Simulation summary

Formula, Space group, Case, Theory, Remark, Mean electronic dielectric constant ε∞, Polarization-averaged long-wavelength refractive index
ilmenite O₃SnZn, -, "(0001) biaxial strain, ε∥ = +3%, ε⊥ = 0", PBEsol, doubtful, 5.187, 2.278
Bi₃O₂S₄Y, "Cm, No. 8", -, r2SCAN+D3(BJ), -, 9.806, 3.131